Formula & Symmetry & System & Functional & Result \\
\hline
ordered ZrS$_{0.5}$Se$_{1.5}$ & - & 2D sheet & LDA & average distance from each atom to its closest neighbor 2.588 Å; thickness between the outermost atoms 3.179 Å; lattice constant a 3.682 Å; length of lattice vector b 6.372 Å; Zr-site bond length averaged over the 6 nearest neighbours 2.624 Å \\
CuPt-type In$_{0.5}$Ga$_{0.5}$P & - & (0001)-plane biaxial strain: +1.5%, cell clamped out of plane & PBE & average distance from each atom to its closest neighbor 2.454 Å; shortest bond length from In to its first coordination sphere 2.550 Å; maximum distance from In to its first-shell neighbors 2.590 Å \\
NaPBr4 & Cmcm & lattice fixed to that of NaBBr4 & PBE+D3(BJ) & average distance from each atom to its closest neighbor 2.495 Å; P-site bond length averaged over the 4 nearest neighbours 2.414 Å \\
Ba2ZrRuO6 & C2/m & on the lattice of Sr2ZrRuO6 & PBE & average distance from each atom to its closest neighbor 2.164 Å; Ba-site bond length averaged over the 12 nearest neighbours 2.864 Å \\
calcium pyroniobate (Ca$_{2}$Nb$_{2}$O$_{7}$) & Fd-3m & (110)-plane biaxial strain: +1%, cell clamped out of plane & PBEsol & average distance from each atom to its closest neighbor 2.055 Å; shortest bond length from Ca to its first coordination sphere 2.263 Å; maximum distance from Ca to its first-shell neighbors 2.271 Å \\
V$_{5}$HfCN$_{5}$ & P3m1 & (0001)-plane biaxial strain: -3.6%, cell clamped out of plane & r2SCAN & average distance from each atom to its closest neighbor 2.041 Å; shortest bond length from V to its first coordination sphere 2.006 Å; maximum distance from V to its first-shell neighbors 2.056 Å \\
platinum diarsenide (PtAs$_{2}$) & Pnnm & fixed NiAs$_{2}$ cell & PBEsol & average distance from each atom to its closest neighbor 2.338 Å; Pt-site bond length averaged over the 6 nearest neighbours 2.376 Å \\
HfO2 & P42/mnm & on the lattice of TiO2 & PBEsol & average distance from each atom to its closest neighbor 1.944 Å; Hf-site bond length averaged over the 6 nearest neighbours 1.957 Å \\
PtTaS$_{4}$ & - & 2D sheet, biaxial strain ε$_{∥}$ = +4.5% & PBE & average distance from each atom to its closest neighbor 2.460 Å; thickness between the outermost atoms 2.648 Å; shortest bond length from S to its first coordination sphere 2.453 Å; maximum distance from S to its first-shell neighbors 2.523 Å \\
GeSc$_{2}$Te$_{4}$ & - & 2D sheet, biaxial strain ε$_{∥}$ = +1.2% & rev-vdW-DF2 & average distance from each atom to its closest neighbor 2.852 Å; thickness between the outermost atoms 10.87 Å; shortest bond length from Te to its first coordination sphere 2.791 Å; maximum distance from Te to its first-shell neighbors 3.043 Å \\
cadmium indium oxide (CdIn$_{2}$O$_{4}$) & Fd-3m & fixed MnIn$_{2}$O$_{4}$ cell & PBEsol & average distance from each atom to its closest neighbor 2.139 Å; Cd-site bond length averaged over the 4 nearest neighbours 2.137 Å \\
WMo4S10 & Cm & +3% biaxial strain in the (100) plane, other dimensions held & PBE+D3(BJ) & average distance from each atom to its closest neighbor 2.415 Å; shortest bond length from Mo to its first coordination sphere 2.411 Å; maximum distance from Mo to its first-shell neighbors 2.428 Å \\